Simulation summary

Crystal & Space group & Theory & Result \\
\hline
tetragonal Rb5ZnGeBr3 & P-4m2, no. 115 & DFT-r2SCAN & volumetric mass density 3.21 g/cm³; formation energy with respect to competing phases 120 meV/atom; atomisation energy per atom 2.45 eV per atom \\
cubic K4Ba4Ti3SnRu4O24 & P-43m, no. 215 & DFT-HSE06 & calculated VBM–CBM gap 1.20 eV \\
ScIn3Se6 & R3m & r2SCAN+rVV10 & volume 26.6 Å³/atom \\
CrGe4 & Pmma & DFT-r2SCAN & volume 21.1 Å³/atom \\